formula & space group & theory & result & expt. \\
\hline
Sc₃P₂ & Pnma, #62 & r2SCAN meta-GGA & ρ 3.44 g/cm3; E_compound − E_competing phases 19 meV/atom; crystal binding energy relative to isolated atoms 5.18 eV/atom; Fermi-level density of states 0.70 per eV per atom & - \\
MnNiSi₂ & P2₁/m, #11 & r2SCAN meta-GGA & ρ 5.66 g/cm3; E_compound − E_competing phases 102 meV/atom; crystal binding energy relative to isolated atoms 4.62 eV/atom; Fermi-level density of states 0.32 per eV per atom & - \\
InGeTe₃ & P3̄1m, #162 & r²SCAN+rVV10 & ρ 5.94 g/cm3; E_compound − E_competing phases -25 meV/atom; crystal binding energy relative to isolated atoms 3.11 eV/atom & - \\
HfV₂B₂ & I4/mmm, #139 & r2SCAN meta-GGA & ρ 8.79 g/cm3; E_compound − E_competing phases 44 meV/atom; crystal binding energy relative to isolated atoms 6.32 eV/atom; Fermi-level density of states 0.36 per eV per atom & - \\
Mg₂V₈O₁₅ & C2/c, #15 & r2SCAN meta-GGA & ρ 4.68 g/cm3; E_compound − E_competing phases 15 meV/atom; crystal binding energy relative to isolated atoms 6.05 eV/atom; Fermi-level density of states 0.35 per eV per atom & - \\
BaAl2H8 & P4/mnc & r2SCAN meta-GGA & ρ 2.60 g/cm3; E_compound − E_competing phases 57 meV/atom; crystal binding energy relative to isolated atoms 2.79 eV/atom & - \\
Ti2Fe3Pt3 & Pmmm & r2SCAN meta-GGA & ρ 12.62 g/cm3; E_compound − E_competing phases 46 meV/atom; crystal binding energy relative to isolated atoms 5.64 eV/atom; Fermi-level density of states 0.44 per eV per atom & - \\
Co₃CdN & Pm3̄m, #221 & r2SCAN meta-GGA & ρ 9.02 g/cm3; E_compound − E_competing phases 77 meV/atom; crystal binding energy relative to isolated atoms 3.93 eV/atom; Fermi-level density of states 0.55 per eV per atom & - \\
chalcopyrite cadmium tin arsenide & - & r2SCAN meta-GGA & ρ 5.57 g/cm3; crystal binding energy relative to isolated atoms 2.72 eV/atom; Fermi-level density of states 0.001 per eV per atom & density = 5.72 g/cm³ (chalcopyrite) \\
Ba3S4I2 & C2/c & r²SCAN+rVV10 & ρ 4.45 g/cm3; E_compound − E_competing phases -24 meV/atom; crystal binding energy relative to isolated atoms 4.29 eV/atom & - \\
Ca4N2BrF & Pm & r2SCAN meta-GGA & ρ 3.07 g/cm3; E_compound − E_competing phases 62 meV/atom; crystal binding energy relative to isolated atoms 4.41 eV/atom & - \\
LaCdAl & C2/m & r2SCAN meta-GGA & ρ 5.98 g/cm3; E_compound − E_competing phases 9 meV/atom; Fermi-level density of states 0.47 per eV per atom & - \\